First-principles data

One Ar atom in amorphous GeSe (at one cell's lowest site, centred 3.42 Å from the nearest atom of the undisturbed glass, closest contact Ar to Se 3.55 Å) was studied in rev-vdW-DF2 on r2SCAN+rVV10 geometries (remark: not checked against measurements; a learned potential made the glass), where its solution energy (relative to the free gas, negative if bound) equals -0.21 eV.
Within DFT (r2SCAN), an In atom (bonded to 5 O; 3.29 Å from the defect) at interstitial H (charge +1; as a hydroxyl; nearest metals Zn at 2.3 Å, Zn at 2.4 Å, In at 2.7 Å, Zn at 2.9 Å and Zn at 3.2 Å) in a-InZnO (In:Zn = 1:3) (remark: such values missed their lab check, which had only other elements; a learned potential made the glass; includes a lasting rearrangement of the glass) is found to have a ¹¹⁵In nuclear quadrupole coupling constant (C_Q) of -264 MHz and an EFG tensor asymmetry of 0.78.
Within PBEsol (partly with r2SCAN force constants) + T-matrix and Boltzmann transport, interstitial Si (Si$_{i}$) in bixbyite indium(III) oxide in No. 206 (charge state +4, free-carrier scattering neglected, defect concentration 1 × 10²⁰ cm⁻³, T = 300 K, RTA) (remark: the same calculation in r2SCAN missed its lab check on dopants that give free carriers; the defect's scattering is probably a little low) is found to have a ν at 50% cumulative κ$_L$ of 1.1 THz and a phonon mean free path (MFP) at which cumulative κ reaches 50% of the total of 170 nm.
Within transition-state theory on HSE06-D3(BJ)//r2SCAN+rVV10, the reaction O-H* + SnBr4 → O-SnBr3* + HBr (first ligand exchange) on hydroxylated (110) face of rutile SnO$_2$ with 4.7 terminal OH and 4.7 bridging OH per nm² (lateral cell area of 1.29 nm²) (remark: r2SCAN+rVV10 missed its lab check on barriers; a lower path may exist; sensitive to the slab's thickness) is found to have a log10(k/s⁻¹) from the adsorbed state at 300 °C of 3.1 and a log10(k/s⁻¹) from the adsorbed state at 400 °C of 4.6.
Within PBEsol ΔSCF on r2SCAN+rVV10 geometries, an F atom (bonded to 2 Hf of the surface) of reacted XeF2 (split into Xe (with no bond to the surface) and 2 × F (on Hf)) on amorphous HfO$_2$ with 6.7 F atoms/nm² (areal coverage of 0.84 per square nanometer) (remark: not checked against measurements; one small patch, and a learned potential made the glass; the surface is metastable, as it has a lower form; other products may be lower) is found to have an E$_B$(F 1s) − E$_B$(F 1s, F bonded to Xe in XeF$_2$ gas) of 0.01 eV.
Ag on the As site (Ag$_{As}$) in monoclinic arsenic selenide in No. 12 (4i lattice site, nearest-neighbour shell of 6 Se atoms, mean separation 2.68 Å) was studied in DD-RSH-CAM, where its minimum Ag–Se interatomic distance in charge state -4 equals 2.63 angstrom and its Ag dopant offset from the lattice site at q = -4 equals 0.54 angstrom.
Within transition-state theory with Eckart tunneling on PW6B95-D3(BJ)//ωB97X-D3(BJ), the gas-phase oxygen atom transfer (OAT) reaction of CoCl$_2$ with N$_2$O forming CoOCl$_2$ and N$_2$ (remark: the same calculation in ωB97M-V missed its lab check on rates; a far lower saddle may exist) is found to have a log10 rate constant (cm3 molecule-1 s-1, 100 °C, high-P limit) of -32.5, a log10 rate constant (cm3 molecule-1 s-1, 200 °C, high-P limit) of -28.0, a log10 rate constant (cm3 molecule-1 s-1, 300 °C, high-P limit) of -25.1 and a log10 rate constant (cm3 molecule-1 s-1, 400 °C, high-P limit) of -23.0.
Within PBEsol on HSE06 geometries, a missing La atom paired with F on the O site (v$_{La}$–F$_{O}$) in A-type lanthana (charge -3, spin 1/2, on the O site with 4 La at a mean 2.39 Å, about Cs symmetry, nucleus: La with 6 O at 2.38 to 2.73 Å and 1 F at 2.48 Å, with the most spin, mean of 2 alike) is found to have a net spin within the atom's Voronoi cell of 0.077 electrons.